{"formula": "LuAlO3 (11-20) surface", "sg": "P63cm, #185", "xc": "r²SCAN", "ionization potential (IP) [eV]": 5.92}
{"formula": "YCo3B2", "sg": "P6/mmm, #191", "xc": "r²SCAN", "maximum on-site magnetic moment [Bohr magnetons]": 0.62, "magnetization [T]": 0.00, "absolute spin polarisation at the Fermi level [%]": 0.00, "energy by which FM order is favored over the best competing order [meV per magnetic atom]": -16}
{"formula": "wulfenite (PbMoO4)", "sg": "I41/a", "xc": "r²SCAN+rVV10", "E_form [eV/atom]": -2.00, "measured": "formation enthalpy = -1049 kJ/mol (tetragonal)"}
{"formula": "LuY2O2Se2Br (0 0 1) surface", "sg": "I4mm, #107", "xc": "r²SCAN", "surface energy γ [J/m²]": 0.28}